Er3NiGe2 (No. 62)
functional: DFT (PBE)
heat of formation: -0.80 eV/atom

Li3SrGaTe4 (P-43m)
functional: DFT (PBE)
lowest zone-center optical phonon frequency (negative if imaginary): 45.34 1/cm
Δn (ne − no): 0.000

Mg2Sn2S3Se (Pm)
functional: rev-vdW-DF2
average electron effective mass: 0.30 m0

RbMn3TaO9 (P-6c2)
functional: PBE+U
net spin moment: 0.64 μ_B/atom

SnMgO2, sheet, +1% biaxial strain in its plane
functional: r2SCAN meta-GGA
E_vac − E_CBM: 2.78 eV

InScAl2O6 (No. 14), +1% biaxial strain in the (001) plane
functional: DFT (PBE)
lowest zone-center optical phonon frequency (negative if imaginary): -61.24 1/cm

Al3Ga2PAs4 (R3m)
functional: GFN1-xTB (tight binding)
remark: without LO-TO splitting
top zone-centre optical mode: 406 1/cm

ordered Ta0.2Nb0.8N (No. 12), at 15 GPa
functional: r2SCAN meta-GGA
V/N: 10.4 Å3/atom